Simulation summary

Ba2BiInS5 (Cmc21) by r2SCAN -> ΔH_f -1.50 eV/atom
Na2InScSe4 (I-4) by HSE06 (remark: doubtful: it relaxed to a cell whose proportions differ from the given one's by over 8%) -> ΔH_f -1.26 eV/atom
Pb1 S3 Sn2 (No. 164) by r2SCAN -> ΔH_f -0.49 eV/atom
germanium carbide (No. 156) by r2SCAN -> ΔH_f 0.83 eV/atom